DFT results

1. O vacancy with added H near the SiO<sub>2</sub>/Si(001) interface, 0.5 Å into the amorphous SiO2 from interface 1: HISS (remark: one site in one model; shallow levels aren't counted) stable charge with the Fermi level at the VBM of Si 1 e, stable charge with the Fermi level at the CBM of Si -1 e